## KBa$_5$Bi$_6$O$_{18}$ (P3, #143)
r²SCAN results
formation energy: -1.9 eV/atom

## ordered W$_{0.5}$Mo$_{1.5}$N$_3$ (P6$_3$/mcm, #193)
r²SCAN results
modulus of rigidity: 199 GPa
Young's modulus (Y): 479 GPa

## PtAsSe (P2$_1$3, #198)
r2SCAN+rVV10 results
bulk modulus B$_0$: 132 GPa

## Co$_2$Ni$_3$Ag$_7$Al$_4$Ge$_2$ (P4/mmm, #123)
r²SCAN results
mean atomic volume: 14 Å3/atom

## HfRu$_2$Ir$_2$Ga$_3$ (I$\bar{4}$2d, #122)
r2SCAN+rVV10, with independent particles results
film extinction coefficient at 193 nm: 2.30
film RI at 193 nm: 2.33
layer thickness d (OD = 3, λ = 193 nm): 45 nm

## (001)-oriented Cu$_2$CdSiS$_4$ surface (I$\bar{4}$2m, #121)
r²SCAN results
remark: may be polar
surface energy γ: 1.3 J/m^2

## (01$\bar{1}$5)-oriented Li$_3$MgBiSe surface (R3m, #160)
r2SCAN+rVV10 results
surface energy γ: 0.5 J/m^2

## Zn2I5Cl (Pmma)
r2SCANh results
formation energy: -0.7 eV/atom